PtSe in Fm-3m by WC → DOS near EF (about ±0.4 eV) 0.522 states/eV per atom
Nb₃Sb₂Te₅ in I-43m by r2SCAN meta-GGA → cell parameter a 9.895 Å
SnSiGe2Se8 in C2 by BEEF-vdW → enthalpy of formation -0.31 eV atom⁻¹
pyrite-type platinum diphosphide in Pa-3 by PBE0@PBE → calculated largest gap near EF 2.219 eV, calculated E_gap (HOMO-LUMO) 2.219 eV
Rh₇Sn in Fm-3m, In_Sn, 1 in 4 by PET-OMat-S (machine-learned potential) → substitution energy E_sub 0.43 eV
PPd₈Zn₂ in P4/mmm, Hg_Zn, 1 in 8 by HSE06 hybrid DFT (remark: doubtful: it includes the strain energy of another functional's geometry) → substitution energy E_sub 0.71 eV
Bi₂O₄Zn(010) in C2/m, 3.4 Å film by SevenNet-l3i5 (machine-learned potential) → surface energy per unit area 0.29 J m-2
AgS₄YZr in Imma by HSE06 hybrid DFT → cell parameter a 7.608 Å, b 7.905 Å, lattice parameter c 11.03 Å, calculated density 4.167 g/cm³, mean NN distance 2.581 Å, Zr–neighbour distance averaged over the 6 closest atoms 2.577 Å
As₃SiTi₂ in P-4m2, Ta_Ti, 1 in 8 by rev-vdW-DF2 (remark: doubtful: it includes the strain energy of another functional's geometry) → substitution energy E_sub 0.64 eV
Ni₄Rh in I4/mmm by GGA-PBEsol → cell parameter a 2.531 Å, lattice parameter c 17.39 Å, calculated density 10.07 g/cm³, mean NN distance 2.464 Å, shortest interatomic distance d_min 2.440 Å
TaPt2Pd in Pmmn, (001) surface, 14.5 Å film by HISS → vacuum work function 5.20 eV
HfNTi₄ in P-1, neutral Hf_Ti (14-fold site), 36-atom cell by r2SCAN meta-GGA → average outward displacement of the defect's nearest neighbors 0.055 Å, maximum change in position of a host atom 0.056 Å
AlB2-type ScB2 in P6/mmm, (10-11) surface, 17.1 Å film by HSE06 hybrid DFT → vacuum work function 3.80 eV; vs experiment: ScB2 (P6/mmm): work function 2.9 eV (Richardson constant 4.6 A/cm2K2)
CoMn₂Sn in F-43m, Fe_Sn, 12.5% Fe by r2SCAN meta-GGA (remark: doubtful: the run may have ended in a false, metastable or unconverged electronic or spin state) → DOS near EF (about ±0.4 eV) 0.468 states/eV per atom, DOS spin polarization near EF -25.96 %, total magnetization of the cell 75.86 Bohr magnetons, largest atomic spin magnetic moment 3.973 Bohr magnetons
GePbPd₆Sc in P-6 by GGA-PBEsol → mean atomic volume 16.1 Å^3/atom
HfSiW in Pnma, Sc_Hf, 1 in 8 by DFT-LDA (remark: doubtful: it includes the strain energy of another functional's geometry) → substitution energy E_sub -0.01 eV